Computed values

BAs (F-43m) with Si on 6.25% of the As sites (2.3×10²¹ cm⁻³), periodic array of neutral dopants, at the undoped r2SCAN lattice; DFT-r2SCAN (remark: not checked against measurements); difference in Fermi level depth in the valence band (with SOC minus without, undoped host, rigid bands, equal hole count) 0.065 eV
Al<sub>2</sub>O<sub>3</sub>/Al<sub>0.25</sub>Ga<sub>0.75</sub>N(0001) interface, O atom (bonded to 3 Al at 1.78 to 1.90 Å; 2.3 Å from the defect's centre; 3.3 Å into the amorphous Al2O3 from the interface at the N face (000-1) of Al0.25Ga0.75N) at an O vacancy (charge 0; 1.7 Å into the amorphous Al2O3 from the interface at the N face (000-1) of Al0.25Ga0.75N) in a stack; r2SCAN ΔSCF on HSE06 geometries (remark: atoms' shifts narrowly missed their lab check; one small model of the interface; the glass has partly ordered; atoms move off their sites; a bond of the stack has broken); O 1s CLS vs. the same atom with the defect absent 0.53 eV
m-HfO<sub>2</sub>, Pb<sub>Hf</sub> center, charge +1, spin 1/2, about C1 symmetry, nucleus: O with 2 Hf at 2.05 to 2.16 Å and 1 Pb at 2.10 Å, 2.85 Å from the atom with the most spin; DFT-HSE06; p-orbital spin population in the atom's PAW sphere 0.020 electrons
SiC [#186], Fe_Si at a 30° Si-core Shockley partial on the (0001) basal plane, 4H polytype, Burgers vector 1/3⟨1-100⟩, line along ⟨11-20⟩, glide plane (0001), core structure: glide set, with its core atoms paired along the line, one defect per 12.3 Å of line; HSE06 on r2SCAN geometries (remark: not checked against measurements); charge transition level ε(+1/0) in the bulk, relative to the VBM 0.41 eV; charge transition level ε(0/-1) in the bulk, relative to the VBM 0.88 eV; charge transition level ε(-1/-2) in the bulk, relative to the VBM 2.86 eV